Calculated properties

formula	symmetry	system	theory	remark	result
wurtzite ZnO	-	V_O–S_O, charge +1, spin 1/2, about Cs symmetry, nucleus: O with 4 Zn at 1.93 to 1.99 Å, 3.49 Å from the atom with the most spin, mean of 2 alike	HSE	this charge is never the stable one	Fermi contact hyperfine coupling a_iso of ¹⁷O -21.5 MHz; anisotropic ¹⁷O hyperfine coupling constant b (A∥ = a + 2b) -5.41 MHz; ¹⁷O quadrupolar coupling constant CQ -0.93 MHz; electric field gradient asymmetry parameter 0.44; N↑ − N↓ in the atom's Voronoi cell 0.035 electrons; s-projected spin magnetization within the atom's PAW sphere 0.003 electrons
dissociation step *RuH(PF3)4 → *RuH(PF3)3 + *PF3 on the (110) facet of RuAl terminated by both Al and Ru	-	-	RPBE//rev-vdW-DF2	this method puts whole depositions too far uphill	reaction energy E_rxn, non-interacting separate adsorbates -1.52 eV
2×2 Al adatom structure of clean AlN(000-1)	-	reaction C3H8(g) → CH(CH3)2* + H* (dissociative adsorption; CH(CH3)2 goes to the Al adatom and H to the N rest atom) at an adatom and the nearest rest atom (bare Al and bare N), 1.00 nm² surface cell	transition-state theory on HSE06-D3(BJ)//r2SCAN+rVV10	r2SCAN+rVV10 missed its lab check on barriers	log10 of the reaction rate per free site in s⁻¹ from the gas at 1 Torr and 1100 °C 0.7; log10 of the reaction rate per free site in s⁻¹ from the gas at 1 Torr and 1350 °C 1.0; log10 of the reaction rate per free site in s⁻¹ from the gas at 1 Torr and 1600 °C 1.2; common logarithm of the rate constant in s⁻¹ for the adsorbed reactant to cross the barrier at 1100 °C 9.0; common logarithm of the rate constant in s⁻¹ for the adsorbed reactant to cross the barrier at 1350 °C 9.6; common logarithm of the rate constant in s⁻¹ for the adsorbed reactant to cross the barrier at 1600 °C 10.0
isolated Al adatom on Ru(0001) under 3% biaxial compressive strain	-	-	transition-state theory on PBEsol with r2SCAN+rVV10's prefactor	not checked against measurements	site-to-site jump frequency per path along the easiest direction at 25 °C 2.1e+10 s⁻¹; site-to-site jump frequency per path along the easiest direction at 100 °C 6e+10 s⁻¹
wurtzite AlN with Ga on 12.5% of the cation sites and Gd on 12.5% of the cation sites	-	stress-free, one quasi-random Al36Ga6Gd6N48 cell, uniform polarization reversal through the layered hexagonal structure	r2SCAN+rVV10	-	½ΔP on switching, c-axis component 125.6 μC/cm2; mean anion–cation relative displacement 1.196 Å; mean effective charge of an anion over its switching displacement -2.97 e
amorphous phase of Al3O3N	-	one triplet O2 molecule, site of lowest insertion energy in one supercell, nearest atom of the unperturbed glass 2.43 Å from its center, tightest contact O–O 2.54 Å	r2SCAN on r2SCAN+rVV10 geometries	not checked against measurements; a learned potential made the glass; bonds of the glass change; the search can miss sites where the gas takes an electron or reacts	dissolution energy (referenced to the free gas, negative if favorable) 1.02 eV
rutile (TiO2)	-	Rh_Ti center, charge 0, spin 1/2, about C2h symmetry, nucleus: O with 2 Ti at 1.90 to 1.96 Å and 1 Rh at 2.00 Å, 2.0 Å from the atom with the most spin, mean of 2 alike	DD-PBE0 on HSE06 geometries	-	Fermi contact hyperfine coupling a_iso of ¹⁷O -1.34 MHz; anisotropic ¹⁷O hyperfine coupling constant b (A∥ = a + 2b) -3.53 MHz; ¹⁷O quadrupolar coupling constant CQ -5.04 MHz; N↑ − N↓ in the atom's Voronoi cell 0.013 electrons
IrO2	P42/mnm, #136	solute Au atoms, chemical potentials bounded by the elemental phases or spontaneous vacancy formation, competing compounds not considered	PBEsol on r2SCAN geometries	the same calculation in r2SCAN missed its lab check; this route is in doubt	equilibrium Ea for Ir-vacancy-assisted diffusion from the ground-state site, Ir-rich 7.28 eV; equilibrium activation energy Q for diffusion via Ir vacancies in the O-rich limit, measured from its lowest-energy site 4.63 eV
C out-diffusion at the Ni/Si-terminated NiSi(010) surface	-	axis setting b < a < c, 1.7 C atoms nm⁻², from the most stable site in the 2.15–4.3 Å depth window to that in the 0–2.15 Å window	r2SCAN+rVV10 on rescaled rev-vdW-DF2 geometries	not checked against measurements; metastable, as a structure with a displaced host atom lies lower; the saddle leads to a state with a displaced host atom; not the effective barrier, as the route passes a lower minimum that would trap the atom	saddle-point energy relative to the initial site, ZPE not included 0.42 eV
bare Si(111)-(2×2) with adatoms and rest atoms	-	etch step CH2F2(g) → CH2F (on 1 Si) + F (on 1 Si) (CH2F2 breaking its C-F bond), 1.54 nm² surface cell	HSE06-D3(BJ)//r2SCAN+rVV10	not checked against measurements	forward activation barrier starting from the adsorbed reactant 0.82 eV; TS energy relative to separated reactants 0.56 eV; transition-state energy relative to the final state, ETS − EFS 3.86 eV; overall activation barrier (maximum energy increase from any state to a subsequent one) 0.82 eV
amorphous Ta2O5 with 4.7 OH per nm²	-	reaction O-AlMe(OiPr)* + H2O → O-Al(OH)(OiPr)* + CH4 (co-reactant's ligand exchange; following O-H* + AlMe2(OiPr) → O-AlMe(OiPr)* + CH4; the grafted Al is bonded to one O and one OH of the surface), 1.27 nm² cell	transition-state theory on HSE06-D3(BJ)//r2SCAN+rVV10	r2SCAN+rVV10 missed its lab check on barriers; one patch of a glass that a learned potential made	log10 of the reaction rate per free site in s⁻¹ from the gas at 1 Torr and 100 °C -1.5; log10 of the reaction rate per free site in s⁻¹ from the gas at 1 Torr and 200 °C -0.8; log10 of the reaction rate per free site in s⁻¹ from the gas at 1 Torr and 300 °C -0.3; log10 of the reaction rate per free site in s⁻¹ from the gas at 1 Torr and 400 °C 0.1; common logarithm of the rate constant in s⁻¹ for the adsorbed reactant to cross the barrier at 100 °C 0.1; common logarithm of the rate constant in s⁻¹ for the adsorbed reactant to cross the barrier at 200 °C 2.7
hydroxylated monoclinic ZrO2(-111), with 4.5 bridging OH per nm²	-	surface O atom (bonded to H and Zr, and to Hf of the adsorbate; 0.9 Å above the adsorbate-free surface's top heavy atom) beside intact adsorbed HfBr4, coverage 0.75 per nm²	r2SCAN+rVV10	a bond of the surface opens	bonded O–H distance 0.96 Å; bonded O–Zr distance 2.17 Å; O–Hf bond length to the adsorbate 2.09 Å
the reaction Ir(hfac)(CO)2* → Ir(hfac)(CO)* + CO* on Ir(111) precovered with 11.2 Al per nm²	-	1.61 nm² cell, hfac: hexafluoroacetylacetonate	rev-vdW-DF2	this method missed its lab check on clean surfaces' barriers; the surface itself rearranges; the search may have missed a lower arrangement of the layer; it binds differently on the clean surface	change in transition-state energy from the clean surface, with both energies relative to the gas -2.31 eV
amorphous InGaZnO_x (In/Ga/Zn molar ratio 2/1/3)	-	O atom (bonded to 3 In and 1 Zn; 2.91 Å from the defect) at an O vacancy holding one H (charge +1; as H on metal; the missing O was bonded to 2 In and 2 Zn; nearest metals Zn at 1.8 Å, In at 2.0 Å, In at 2.5 Å, Zn at 2.7 Å and In at 3.5 Å)	LAK on r2SCAN geometries	such values missed their lab check; a learned potential made the glass; the sign means little, as η is near 1	¹⁷O quadrupolar coupling constant C_Q -2.55 MHz
AlV2C	P63/mmc, #194	Hf_V center	optB86b-vdW on r2SCAN geometries	not checked against measurements	solution energy of Hf relative to bulk Hf and bulk V 0.31 eV
AlSc	Pm-3m, #221	Ir diffusion via vacancies, on the Sc sublattice, in a pair with one Sc vacancy	r²SCAN	not checked against measurements; may not be converged with the cell's size	Eb(solute–vacancy), with Eb > 0 for attraction 0.15 eV
Ga2O3 (amorphous)	-	O atom (bonded to 3 Ga; 3.35 Å from the defect) at interstitial H (charge -1; as a hydroxyl; nearest metals Ga at 2.4 Å, Ga at 2.5 Å, Ga at 2.7 Å, Ga at 3.3 Å and Ga at 3.3 Å)	HSE06 on r2SCAN geometries	such values missed their lab check; a learned potential made the glass; metals trap two of the electrons; includes a lasting rearrangement of the glass; the sign means little, as η is near 1	¹⁷O quadrupolar coupling constant C_Q -4.15 MHz
gas-phase ligand-exchange reaction Pt(CH3)2(CO)2 + AlH3 → PtH(CH3)(CO)2 + AlH2(CH3)	-	-	transition-state theory with Eckart tunneling on ωB97M-V//ωB97X-D3(BJ)	not checked against measurements; a lower saddle may exist; overstated, as the saddle lies below the reactants	log10 of the fraction of collisions leading to reaction at 100 °C (high-pressure limit) -0.8; log10 of the fraction of collisions leading to reaction at 200 °C (high-pressure limit) -1.6; log10 of the fraction of collisions leading to reaction at 300 °C (high-pressure limit) -2.1; log10 of the fraction of collisions leading to reaction at 400 °C (high-pressure limit) -2.4
TiSi2	Fddd, #70	random distribution of In on the Si sublattice, 4% of Si sites, equivalent to 2.9 per 100 total lattice sites	r2SCAN on PBEsol geometries	-	approximate Ti share of the projected DOS at the Fermi level 81 %; approximate Si share of the projected DOS at the Fermi level 16 %; approximate In share of the projected DOS at the Fermi level 3 %
MoSi2	I4/mmm, #139	V_Mo-V_Si divacancy	r²SCAN	not checked against measurements; uses lower magnetic states in which it wasn't relaxed; may not be converged with the cell's size	binding energy of the complex (> 0 is attractive) for Si vacancy and Mo vacancy 0.80 eV
a-In-Ga-O (cation ratio In:Ga = 1:5)	-	O atom (bonded to 1 In and 3 Ga; 3.60 Å from the defect) at an O vacancy (charge +2; the missing O was bonded to 1 In and 2 Ga; nearest metals Ga at 2.2 Å, Ga at 2.4 Å, Ga at 2.8 Å, Ga at 2.8 Å and In at 2.9 Å)	r²SCAN	not checked against measurements; a learned potential made the glass; without the cell's charged background, about 0.2 eV higher per unit of positive charge; with the core hole its sign may differ	initial-state oxygen 1s core-electron binding energy minus its mean value in the film without defects -0.29 eV; O 1s binding energy shift without final-state effects, relative to the same atom in the absence of the defect 0.06 eV
gaseous TiH(vinyl)3	-	name: hydridotrivinyltitanium	ωB97M-V//ωB97X-D3(BJ)	-	Ti 3d component of the MO hosting the attached electron after anion rearrangement 86 %; C 2p component of the MO hosting the attached electron after anion rearrangement 11 %; ⟨r²⟩^(1/2) of the extra electron's orbital in the rearranged anion 1.4 Å
amorphous In2O3	-	In atom (neighbours O at 2.02, 2.05, 2.06 and 2.10 Å; nearest metal In at 3.20 Å; 2.22 Å from the defect) at an O vacancy (charge +2; the missing O was bonded to 3 In; nearest metals In at 2.2 Å, In at 2.4 Å, In at 2.6 Å, In at 3.0 Å and In at 3.4 Å)	r²SCAN	not checked against measurements; a learned potential made the glass; without the cell's charged background, about 0.2 eV higher per unit of positive charge; with the core hole its sign may differ	initial-state indium 1s core-electron binding energy minus its mean value in the film without defects 0.60 eV; In 1s binding energy shift without final-state effects, relative to the same atom in the absence of the defect 0.57 eV
a-Ga-Zn-O (cation ratio Ga:Zn = 5:1)	-	nearest metal to an H on metal at an O vacancy holding two H (charge 0)	HSE06 on r2SCAN geometries	such values missed their lab check; a learned potential made the glass; some sites include a lasting rearrangement of the glass	average absolute value of e²qQ/h (C_Q) for ⁷¹Ga at 16 such sites occupied by gallium 20.2 MHz; lowest gallium-71 quadrupolar coupling magnitude C_Q across 16 sites where the atom is gallium 10.3 MHz; upper end of the range of unsigned ⁷¹Ga quadrupole couplings C_Q at 16 such gallium sites 29.3 MHz; site-to-site variation (1σ) in the magnitude of the ⁷¹Ga nuclear quadrupole coupling constant C_Q among 16 gallium sites 6.2 MHz; mean absolute quadrupolar coupling constant C_Q (e²qQ/h) of ⁷¹Ga over the 6 sites with 3 O and 1 H neighbours 21.2 MHz; mean absolute quadrupolar coupling constant C_Q (e²qQ/h) of ⁷¹Ga over the 3 sites with 3 O and 2 H neighbours 19.6 MHz
capacitor at V = 0 (film: wurtzite Al0.86Sc0.14N (0001), both electrodes: NbN (111) with Nb termination)	-	8-cation-plane alloy film, zigzag-chain minority-cation order, NbN (rock salt) strained to match, abrupt contacts, single-domain state, planes indexed from the contact P points away from	r2SCAN+rVV10	not checked against measurements	average cation Bader charge in cation layer 7 2.32 e; average cation Bader charge in cation layer 8 1.85 e
solid In(iPr-guan)2Cl	-	hypothetical molecular crystal built by substitution into the Al analogue's structure, P21/c, 4 f.u. per primitive cell	PBE0-D4//rev-vdW-DF2	the same calculation in rev-vdW-DF2 missed its lab check on differences between like compounds	static sublimation energy without vibrational contributions 116.8 kJ mol⁻¹; enthalpy of sublimation at 298 K, estimated as the static sublimation energy minus 2RT 111.8 kJ mol⁻¹; D4 dispersion contribution to the static sublimation energy 127.7 kJ mol⁻¹
clean TiN(100) surface	-	one impact of a neutral 50 eV Ar atom, incident at 75° from the normal, on a line that passes 1.63 Å from N at the top and 1.45 Å from Ti 0.2 Å below the top, slab at 0 K, depths below the host's highest atom, negative above it	r2SCAN molecular dynamics	one trajectory, not a mean	slab KE at t = 26 fs 0.00 eV; slab KE at t = 30.2 fs 0.00 eV; slab KE at t = 59.7 fs 0.58 eV; slab KE at t = 60.5 fs 0.75 eV; slab KE at t = 86.1 fs 2.91 eV; slab KE at t = 121.4 fs 1.66 eV
amorphous Al2O3 on amorphous In3GaZn2O8	-	added F atom (bonded to 1 Al at 1.80 Å and 1 In at 2.12 Å with an angle of 128°; 0.8 Å into the amorphous In3GaZn2O8 from the interface) at an O vacancy with added 2 F (charge 0; 0.7 Å into the amorphous In3GaZn2O8 from the interface) in a stack	PBEsol ΔSCF on HSE06 geometries	atoms' shifts narrowly missed their lab check; one small model of the interface	F 1s BE vs. amorphous In3GaZn2O8 VBM (calibrated to one measured line) 683.77 eV
fluorinated α-Al2O3(0001) with 10.2×10¹⁴ F/cm²	-	top Al atom (originally bonded to 3 F and 3 O) carrying 1 HCOO (the surface has 1 F fewer), 1.37 nm² cell of a rebuilt version of the surface	r2SCAN+rVV10	the surface has many rebuilt forms, and lower ones may exist	Δz(Al), outward positive 0.07 Å
In on Al's site near the interface of amorphous Al2O3 on amorphous InGa3Zn2O8	-	2.3 Å into the amorphous Al2O3 from interface 2, at a site bonded to 4 O	HSE	one site in one model; a metastable level; this method missed its lab check; includes rebonding	vertical transition level relative to the a-InGa3Zn2O8 valence band maximum, q = +1 → 0 3.03 eV; Franck-Condon shift in the final state of the +1 → 0 charge transition 1.92 eV; mass-weighted atomic displacement on charge capture or emission, ΔQ (+1/0) 8.6 amu^½ Å
Ge(111) with a monolayer of H (one on each outermost Ge atom)	-	etch step (*Ge)SiH3 + HCl(g) → *GeH + SiH3Cl(g) (HCl breaking the last Si-Ge back bond), 1.25 nm² surface cell	HSE06-D3(BJ)//r2SCAN+rVV10 with a CCSD(T) cluster correction	not checked against measurements	E_ads = E(surface + reactant) − E(surface) − E(reactant) -0.18 eV; energy of the separated products relative to the separated reactants -0.40 eV; adsorbed product complex energy with respect to the isolated reactants -0.66 eV; desorption energy of the gas-phase product 0.26 eV
amorphous InGaZnO_x (In/Ga/Zn molar ratio 3/1/1)	-	In atom (bonded to 6 O; 3.18 Å from the defect) at interstitial H (charge -1; as H on metal; nearest metals Zn at 1.9 Å, In at 1.9 Å, In at 2.1 Å, In at 3.1 Å and In at 3.2 Å)	LAK on r2SCAN geometries	such values missed their lab check, which had only other elements; a learned potential made the glass; usually not the lowest form at this charge; includes a lasting rearrangement of the glass	¹¹⁵In quadrupolar coupling constant C_Q -248 MHz